Simulation summary

| Crystal | Symmetry | Case | Theory | Remark | Result |
|---|---|---|---|---|---|
| VAu7 | I4/mmm | - | DFT-PBEsol | - | density 17.80 g/cm^3; mean nearest-neighbour (NN) spacing 2.832 Å; a-axis lattice constant 4.090 Å; c-axis lattice parameter 15.94 Å; mean Au-site bond distance (CN = 12) 2.872 Å |
| SrAuAs | P-6m2 | +2.4% biaxial strain in the (0001) plane, other dimensions held | PET-OMAD-S (machine-learned potential) | - | strain energy E$_s$ 16.36 meV atom⁻¹; average in-plane stress (tensile positive) 4.221 GPa |
| β-zinc pyrovanadate | - | (001) in-plane biaxial strain of -3% | DFT-PBEsol | doubtful: it relaxed to a cell whose proportions differ from the given one's by over 8% | average electron effective mass 1.30 m₀ |
| TaCoPtAl | F-43m | - | WC | - | DOS near E$_F$ (about ±0.2 eV) 0.856 states/eV per atom; average v$_F$ 2.576 10⁵ m/s; degree of spin polarisation around E$_F$ -49.73 %; maximum site-projected spin moment 1.122 μB |
| ordered Rb$_2$Na$_{0.5}$Li$_{0.5}$BP$_2$ | Cm, monoclinic | lattice fixed to that of K$_4$NaLiB$_2$P$_4$ | evGW0@r2SCAN | - | E$_{onset}$ (α = 10 μm⁻¹) 3.852 eV; R at 589 nm 14.22 %; index of refraction at 589 nm 2.211; k at 589 nm 0.000; index of refraction at 193 nm 1.984; k at 193 nm 1.007 |
| YFeIn | C2/m | - | DFT-PBEsol | - | calculated energy band gap 0.0 eV |
| chromium titanium aluminium carbide | P6$_3$/mmc, hexagonal | - | DFT-HSE06 | - | DOS near E$_F$ (about ±0.4 eV) 0.221 states/eV per atom; degree of spin polarisation around E$_F$ -6.58 %; maximum site-projected spin moment 2.345 μB |
| ordered SnSi$_{2.5}$Ge$_{1.5}$C$_2$ | R3m, rhombohedral | P = 1 GPa | MACE-MPA-0 (machine-learned potential) | - | volume 16 Å³ per atom |
| Al$_4$Co$_2$Ir | R$\bar{3}$m, rhombohedral | - | LAK | - | DOS near E$_F$ (about ±0.2 eV) 0.610 states/eV per atom |
| Pb$_3$S$_2$Se | C2/c, monoclinic | - | PET-OMAD-S (machine-learned potential) | - | Hill shear modulus 24.33 GPa; E$_{Hill}$ 63.04 GPa; VRH Poisson's ratio 0.296; longitudinal wave velocity of the polycrystalline aggregate 3.248 km s⁻¹; transverse wave speed c$_T$ in a polycrystalline solid 1.749 km s⁻¹; Θ$_D$ (elastic) 194.7 K |
| Ca$_2$S$_6$SnZr | P2$_1$/c, monoclinic | (001) in-plane biaxial strain of +0.8% | PET-OMat-S (machine-learned potential) | - | strain energy E$_s$ 1.139 meV atom⁻¹; average in-plane stress (tensile positive) 0.998 GPa |
| Li4CuBr5 | R3m | -1% uniaxial strain along [11-20] | DFT-HSE06 | - | volume 25 Å³ per atom |